DFT results

Calculations on the W_Cu–Cl_Cu defect pair in Cu (space group Fm3̄m, No. 225) (supercell of 108 sites, pair distance 4.55 Å, ideal sites 4.37 Å apart, 2 shared host neighbours) with r²SCAN (remark: this method missed its lab check on indium's pairs in Cu and Ag) yield a binding energy of the complex (positive if association is favoured) of 0.099 eV.